Computed values

r2SCAN predicts that GeNbS4 [Pm] has a volume per atom of 23.5 Å3/atom.
r2SCAN gives tetragonal LiBiS₂ [#141] a high-frequency dielectric constant ε∞ (r2SCAN) of 15.60.
r2SCAN gives hexagonal La₂Ir₂Br [#187] a ρel-ph (T = 300 K, lowest-resistivity direction) of 104.03 μΩ cm.
HSE06 gives monoclinic Sb₂As₂Se₅I₂ [#3] a theoretical electronic band gap of 1.43 eV.